DFT results

Calculations on Cu3Ta13 (Amm2) with PET-MAD-S 1.6 (machine-learned potential) yield a formation energy of 0.09 eV/atom.
Calculations on K3Na2AuO2Te (P-4m2) (+1% (001) biaxial strain) with hybrid DFT (HSE06) yield a cell parameter a of 5.186 Å, a c lattice constant of 9.174 Å, a ρ_calc of 3.498 g/cm^3, an average nearest-neighbor distance of 2.492 Å, a shortest O–neighbor distance in the first coordination shell of 1.994 Å and a distance from oxygen to the furthest atom in its first coordination sphere of 1.994 Å.